First-principles data

## InGa3P3Sb (space group Pm)
GAM results
VRH shear modulus G: 38.87 GPa
Hill-averaged Young's modulus: 95.05 GPa
Poisson's ratio from the Hill-averaged bulk and shear moduli: 0.223
Vickers hardness predicted by an empirical model: 5.869 GPa
polycrystalline longitudinal sound velocity: 4.911 km/s
polycrystalline shear wave velocity: 2.933 km/s

## HfZr2S5Te (space group P1)
PET-OMat-S+D3(BJ) (machine-learned potential) results
VRH shear modulus G: 25.53 GPa
Hill-averaged Young's modulus: 61.41 GPa
maximum zone-centre vibrational frequency of the computational cell: 313.7 cm^-1
enthalpy of mixing ΔH_mix from the R3 end members Hf3S5Te and Zr3S5Te: 0.186 meV/atom
Poisson's ratio from the Hill-averaged bulk and shear moduli: 0.203